Q: What does r2SCAN+rVV10 give for LuBa2LiSi2 in P-4m2, #115?
A: The D_calc is 4.94 g cm⁻³, the decomposition energy (negative if stable) is 10 meV/atom, the cohesive energy is 3.92 eV/atom and the DOS at the Fermi level is 0.03 per eV per atom.

Task: estimate the r2SCAN+rVV10 result for TiCeSb in P4/nmm, #129.
Answer: D_calc 6.82 g cm⁻³ and cohesive energy 4.77 eV/atom

Q: What does rev-vdW-DF2 give for SnPbGe2S4 in Pm, #6?
A: The D_calc is 5.31 g cm⁻³ and the decomposition energy (negative if stable) is 38 meV/atom.

Q: What does PBEsol give for K2H2TeO5 in P-1?
A: The D_calc is 3.24 g cm⁻³.

Q: What does r2SCAN+rVV10 give for Be2HgF6 in C2/c, #15?
A: The D_calc is 5.33 g cm⁻³, the decomposition energy (negative if stable) is 59 meV/atom and the cohesive energy is 4.35 eV/atom.

Task: estimate the r2SCAN result for ThNi2Ge2 in I4/mmm.
Answer: D_calc 9.81 g cm⁻³, decomposition energy (negative if stable) 21 meV/atom, cohesive energy 5.32 eV/atom and DOS at the Fermi level 0.50 per eV per atom

Q: What does r2SCAN+rVV10 give for OsLiP in P4/nmm, #129?
A: The D_calc is 8.27 g cm⁻³, the decomposition energy (negative if stable) is 43 meV/atom, the cohesive energy is 5.10 eV/atom and the DOS at the Fermi level is 0.25 per eV per atom.

Q: What does r2SCAN+rVV10 give for delafossite CuInO2 in R-3m?
A: The D_calc is 6.44 g cm⁻³, the decomposition energy (negative if stable) is 32 meV/atom and the cohesive energy is 4.46 eV/atom.

Q: What does r2SCAN+rVV10 give for perovskite KTO?
A: The D_calc is 7.05 g cm⁻³, the decomposition energy (negative if stable) is -96 meV/atom and the cohesive energy is 6.55 eV/atom.
As measured, it has a density of 7.015 g/cm³ (cubic, single crystal).

Task: estimate the r2SCAN result for Zr2AsP3 in P4/nmm, #129.
Answer: D_calc 5.57 g cm⁻³, decomposition energy (negative if stable) 43 meV/atom, cohesive energy 5.09 eV/atom and DOS at the Fermi level 0.34 per eV per atom

Task: estimate the r2SCAN result for LiAlO2 in P63mc.
Answer: D_calc 3.41 g cm⁻³, decomposition energy (negative if stable) 20 meV/atom and cohesive energy 5.66 eV/atom
Measurements on LiAlO2 (γ, P41212) find a density of 2.55 g/cm³.

Q: What does r2SCAN give for pseudobrookite-type TiGa2O5?
A: The D_calc is 5.00 g cm⁻³, the decomposition energy (negative if stable) is 43 meV/atom and the cohesive energy is 5.58 eV/atom.